Compound, Space group, Case, Functional, E(ε) − E(0) [meV per atom], Uniaxial normal stress (compression negative) [GPa]
Cu₂HfTe₃, "C2/m, No. 12", -1.2% uniaxial strain along [100], BEEF-vdW, 0.873, -0.861
Ba4Zr3S10, I4/mmm, -1.5% uniaxial strain along [110], r2SCAN+SOC, 1.675, -1.354